DFT results

formula, system, theory, remark, result
layered hexagonal (held flat) AlN with Zn on 16.7% of the cation sites and Hf on 16.7% of the cation sites, "clamped to the wurtzite phase's (0001) plane at +2% biaxial strain, one quasi-random Al32Zn8Hf8N48 cell", r²SCAN+rVV10, not checked against measurements, a 3.278 Å; c-axis length 4.496 Å
"AlN (wurtzite), In content 16.7% and La content 16.7% of cation sites", "relaxed lattice parameters and positions (zero stress), one Al32In8La8N48 SQS, no configurational averaging", hybrid DFT (HSE06), not checked against measurements, a 3.315 Å; c-axis length 5.298 Å
polar orthorhombic (Pca21) Hf0.5Zr0.5O2 with Al on 3.12% of the cation sites and P on 3.12% of the cation sites, "stress-free, one quasi-random Hf15Zr15AlPO64 cell", hybrid DFT (HSE06), not checked against measurements, a 5.291 Å; b-axis length 5.045 Å; c-axis length 5.064 Å
"AlN, layered hexagonal, buckling suppressed by constraint, cation-site dopants In (4.17%) and Gd (4.17%)", "relaxed lattice parameters and positions (zero stress), one Al44In2Gd2N48 SQS, no configurational averaging", DFT (r2SCAN), not checked against measurements, a 3.342 Å; c-axis length 4.255 Å
polar o-Hf0.5Zr0.5O2 co-doped on the cation sublattice with Sr (3.12%) and W (3.12%), "relaxed lattice parameters and positions (zero stress), one Hf15Zr15SrWO64 SQS, no configurational averaging", hybrid DFT (HSE06), not checked against measurements, a 5.277 Å; b-axis length 5.059 Å; c-axis length 5.090 Å
"zinc blende ZnO doped with Ga on 4.17% of cation sites, charge-compensated by cation vacancies on 2.08% of cation sites", "relaxed lattice parameters and positions (zero stress), one Zn45Ga2O48 SQS, no configurational averaging", DFT (r2SCAN), -, a 4.551 Å
layered hexagonal (held flat) GaN with Mg on 4.17% of the cation sites and Sn on 4.17% of the cation sites, "stress-free, one quasi-random Ga44Mg2Sn2N48 cell", DFT (LDA), not checked against measurements, a 3.303 Å; c-axis length 4.668 Å
"AlN, layered hexagonal, buckling suppressed by constraint, cation-site dopants Li (2.08%) and Ti (4.17%)", "relaxed lattice parameters and positions (zero stress), one Al45Ti2LiN48 SQS, no configurational averaging", DFT-PBEsol, not checked against measurements, a 3.310 Å; c-axis length 4.150 Å
"beryllium and zirconium co-doped GaN, rocksalt phase, at 25% and 25% of the cation sites, respectively", "relaxed lattice parameters and positions (zero stress), one Ga24Be12Zr12N48 SQS, no configurational averaging", r²SCAN+rVV10, not checked against measurements, a 4.345 Å
w-GaN with Ca at 18.8% of the metal sites and charge-balancing vacancies at 6.25% of the N sites, "relaxed lattice parameters and positions (zero stress), one Ga39Ca9N45 SQS, no configurational averaging", DFT (LDA), not checked against measurements, a 3.250 Å; c-axis length 5.231 Å
"ZnO, layered hexagonal, buckling suppressed by constraint, cation-site dopants Na (16.7%) and Ga (16.7%)", "relaxed lattice parameters and positions (zero stress), one Zn32Na8Ga8O48 SQS, no configurational averaging", DFT (LDA), not checked against measurements, a 3.435 Å; c-axis length 4.350 Å
sphalerite-type ZnO with S on 4.17% of the anion positions, "σ = 0, Zn48O46S2 supercell", DFT-PBEsol, not checked against measurements, a 4.579 Å
"AlN, layered hexagonal, buckling suppressed by constraint, cation-site dopants Mg (16.7%) and Ti (16.7%)", "Al32Mg8Ti8N48 SQS supercell, one configuration, coherent with wurtzite (0001) at -1% biaxial strain", DFT (LDA), not checked against measurements, a 3.137 Å; c-axis length 4.391 Å
"Zn/Ge co-doped zinc-blende GaN (8.33% Zn and 8.33% Ge, as fractions of cation sites)", "relaxed lattice parameters and positions (zero stress), one Ga40Zn4Ge4N48 SQS, no configurational averaging", DFT-PBEsol, not checked against measurements, a 4.500 Å
"AlN, layered hexagonal, buckling suppressed by constraint, cation-site dopants Be (4.17%) and Si (4.17%)", "relaxed lattice parameters and positions (zero stress), one Al44Be2Si2N48 SQS, no configurational averaging", r²SCAN+rVV10, not checked against measurements, a 3.264 Å; c-axis length 4.145 Å
"Zn/Hf co-doped zinc-blende Al0.67Sc0.33N (2.08% Zn and 2.08% Hf, as fractions of cation sites)", "relaxed lattice parameters and positions (zero stress), one Al30Sc16HfZnN48 SQS, no configurational averaging", DFT (LDA), not checked against measurements, a 4.510 Å